| formula | space group | system | method | remark | result | observed |
|---|---|---|---|---|---|---|
| MnCoGe | P6$_3$/mmc | (11$\bar{2}$0) slab, 8.0 Å slab | GGA-PBEsol | - | net magnetization 1.11 μB/atom | - |
| KNaS | P4/nmm | neutral $\mathrm{V_{K}}$ defect, 24-atom supercell | revTPSS | - | total spin moment per cell 1 μB; maximum atom-resolved spin moment 0.093 μB | - |
| Be$_2$CuGaS$_4$ | I$\bar{4}$2m | - | TASK | - | conduction-band effective mass 0.48 mₑ | - |
| Ba$_2$SrS$_3$ | Immm | - | PET-MAD-S 1.6 (machine-learned potential) | - | E$_{form}$ -2.48 eV per atom | - |
| Ca$_3$LaPt$_8$ | P3m1 | - | r²SCAN | - | a 5.439 Å; unit-cell edge length c 8.962 Å | - |
| V$_6$Fe$_7$ | R$\bar{3}$m | (10$\bar{1}$1) slab, 11.8 Å slab | GGA-PBEsol | doubtful | electronic density of states near the Fermi level (within about 0.2 eV) 1.402 states/eV per atom; spin polarization P close to the Fermi level -3.15 %; maximum atom-resolved spin moment 2.371 μB | - |
| RuPt3Cu2Al2 | Fmmm | - | r²SCAN | - | calculated E$_g$ 0.00 eV | - |
| Mg3Pt12Ge | P4/mmm | neutral Ge-on-Pt antisite (site 2 of 5), 32-atom cell, from the pure elements | GGA-PBEsol | - | formation energy 0.55 eV | - |
| Na3TaS4 | I-42m | (100) surface, 15.4 Å film | HISS | - | ionization potential (IP) 6.47 eV | - |
| SrCoRuGe$_2$ | I$\bar{4}$m2 | - | HSE | - | calculated E$_g$ 0.00 eV | - |
| NbCrGaC | P6$_3$mc | (11$\bar{2}$0) slab, 4.5 Å slab | GGA-PBEsol | - | electron work function 3.79 eV | - |
| Mg$_4$PdBi | - | thin film exposing the (001) face, ≈10-Å-thick layer, indices in the ordered crystal's lattice basis | HISS+SOC | doubtful: this k-mesh is coarse for a metal | electron work function 3.70 eV | - |
| Pb4SnSe5 | C2/m | (110) surface, 8.1 Å film | HISS+SOC | doubtful: it includes the strain energy of another functional's geometry | surface energy γ 0.28 J/m2 | - |
| V$_2$MnBr$_6$ | C2/m | neutral $\mathrm{v_{Br}}$ defect (next to 3 V), 27-atom simulation cell, with respect to the elemental phases | r2SCAN+rVV10 | not the ground state | formation energy 4.18 eV | - |
| KLi$_2$AcBi$_2$ | P$\bar{3}$m1 | (11$\bar{2}$0) slab, 4.9 Å slab | HSEsol | - | calculated E$_g$ 1.28 eV | - |
| FeB-type zirconium monogermanide | - | (110) slab, 3.4 Å slab | HSE | - | calculated E$_g$ 0.00 eV | bulk ZrGe (Pnma): band gap 0 eV (metallic, no gap) |